Computed values

optB86b-vdW gives a thin film exposing the (101) face of Al3 Fe2 Mn1 (about 8 Å thick ({310} on the underlying cubic axes)) a WF of 4.32 eV. DFT-r2SCAN predicts that the point defect H_O (site 1 of 3) in O2 Si1 (Ama2) (1 in 32) has a ΔE_sub of 7.13 eV. DFT-r2SCAN gives Ag2 As2 Cu1 Fe1 O8 (P-4) a formation energy from the elements of -1.02 eV per atom. vdW-DF-C09 predicts that the point defect Ag_Mg in Ba1 Mg1 Zn2 (R-3m) (12.5% Ag) has a D(E) averaged from about 0.4 eV below to about 0.4 eV above E_F of 0.658 states/eV per atom. DFT-HSE06 predicts that the (100) surface of As2 Ga4 N1 P1 (I-42m) (13.3 Å film) has a calculated band gap of 0.56 eV. DFT-HSE06 gives Mn2 Rh3 Sb1 (P-3m1) a D(E) averaged from about 0.2 eV below to about 0.2 eV above E_F of 0.210 states/eV per atom, a spin polarization P close to the Fermi level of 70.34 % and a maximum local spin moment of 4.230 Bohr magnetons. SG4 gives half-Heusler MgNiSb (F-43m) a D(E) averaged from about 0.4 eV below to about 0.4 eV above E_F of 0.466 states/eV per atom. DFT-HSE06 gives Al3 Fe1 (P4₂/mnm) an a-axis lattice constant of 6.203 Å, a unit-cell edge length c of 6.262 Å, a crystallographic density D_x of 3.771 g/cc, a ⟨d_NN⟩ of 2.342 Å and a mean bond length at the Fe site for 9-fold coordination of 2.424 Å. Experimentally, Al3 Fe1 (C2/m) has a density of 3.896 g/cm³. r2SCAN+D3(BJ) predicts that the point defect Pb_Sn (next to 6 Se) in S1 Se5 Sn2 Ta1 (P3m1) (1 in 8) has a ΔE_sub of 1.11 eV. DFT-r2SCAN predicts that the point defect Au_In in Ga1 In1 O4 Zn1 (R3m) (1 in 4) has an a-axis lattice constant of 3.313 Å, a unit-cell edge length c of 25.79 Å, an average of the 6 shortest interatomic distances from the doping site of 2.222 Å and a relative change in mean atomic volume of 0.256 %. DFT-PBEsol predicts that FeB-type YCu (Pnma) has a D(E) averaged from about 0.4 eV below to about 0.4 eV above E_F of 0.785 states/eV per atom. DFT-HSE06 gives the point defect Hᵢ (q = 0) in Mo5 Nb1 P7 Ta1 (P3m1) (42-atom cell, from the pure elements) (remark: doubtful: it includes the strain energy of another functional's geometry) an E_f of -0.02 eV. r2SCAN+SOC gives the point defect V_Ca (q = 0) in Ca1 Hf3 N4 (P6₃/mmc) (48-atom cell, from the pure elements) (remark: doubtful: it includes the strain energy of another functional's geometry) an E_f of 1.82 eV. SevenNet-0 (machine-learned potential) predicts that Co4 Hf3 Si4 V1 (Pm) has a B_0 of 195 GPa. DFT-r2SCAN gives Cs4CrSeS3 (Cm) (remark: doubtful) an orientationally averaged effective hole mass (harmonic average) of 2.342 m_e. DFT-HSE06 predicts that Ca2MgCoS4 (Pmm2) has a maximum local spin moment of 2.551 Bohr magnetons. DFT-PBEsol gives the (010) surface of Mg1 Mn1 Zn6 (Amm2) (8.3 Å film) a total magnetic moment per atom of 0.31 μB per atom. DFT-PBEsol gives the (10-10) surface of Y6RuSb2 (P-62m) (14.1 Å film) a D(E) averaged from about 0.2 eV below to about 0.2 eV above E_F of 1.005 states/eV per atom. DFT-PBEsol predicts that the (11-20) surface of HfZr2N (R-3m) (9.6 Å film) has a surface energy γ of 2.11 J m⁻². PBEsol+DMFT predicts that the (001) surface of NiGe (P4/nmm) (14.4 Å film) has a largest paramagnetic-state d-shell local moment at long times of 0.057 Bohr magnetons, a maximum equal-time d-shell moment of 0.990 Bohr magnetons and a quasiparticle mass enhancement of 1.138. DFT-r2SCAN predicts that Pb3CdS2Se2 (R-3m) has a formation energy from the elements of -0.67 eV per atom. DFT (LDA) gives the (100) surface of Au3InAl (P21/m) (10.8 Å film) (remark: doubtful: it includes the strain energy of another functional's geometry) a surface energy γ of 0.97 J m⁻². r2SCAN+SOC gives the (101) surface of Al2 Nb1 Pt3 (P4/mmm) (10.9 Å film) (remark: doubtful: it includes the strain energy of another functional's geometry) a surface energy γ of 1.95 J m⁻². DFT-r2SCAN gives the (101) surface of Ga4 Ni1 Ti5 (P4/mmm) (11.0 Å film) a D(E) averaged from about 0.2 eV below to about 0.2 eV above E_F of 0.659 states/eV per atom, a spin polarization P close to the Fermi level of 9.28 % and a maximum local spin moment of 1.340 Bohr magnetons. HSE03 gives the (110) surface of Fe1 Ga1 Hf1 Ir1 (F-43m) (4.3 Å film) a calculated band gap of 0.00 eV. DFT-r2SCAN gives Ag3 Ca2 Mg1 (P-3m1) an a-axis lattice constant of 5.075 Å, a unit-cell edge length c of 12.27 Å, a crystallographic density D_x of 5.195 g/cc, a ⟨d_NN⟩ of 2.977 Å and a minimum distance between any two atoms of 2.907 Å. r2SCAN+D3(BJ)-ATM gives the point defect K_Lu in scheelite LuVO₄ (1 in 8) a ΔE_sub of 10.25 eV. DFT-HSE06 predicts that the point defect Si_As in As1 Cs1 Zn1 (C2/m) (1 in 12) (remark: doubtful: a missing or small moment may come from starting with too little spin, or none) has a calculated width of the largest electronic gap close to E_F of 1.331 eV, a total magnetization of the cell of 0.000 Bohr magnetons and a maximum local spin moment of 0.000 Bohr magnetons. optB88-vdW predicts that the point defect Asᵢ (q = 0) in As3 S1 Sc4 (Cmmm) (32-atom cell, from the pure elements) (remark: doubtful: it includes the strain energy of another functional's geometry) has an E_f of 4.03 eV. DFT-r2SCAN predicts that the point defect S_O in F1 O1 Sc1 (P4₁2₁2) (1 in 16) has a ΔE_sub of 4.17 eV. DFT-r2SCAN predicts that As1 Cu3 Se4 (Pmn2₁) has a D(E) averaged from about 0.4 eV below to about 0.4 eV above E_F of 0.300 states/eV per atom. DFT-PBEsol predicts that the point defect Pd_Pt in gamma′-Pt₃Al (1 in 24) has a D(E) averaged from about 0.4 eV below to about 0.4 eV above E_F of 0.602 states/eV per atom.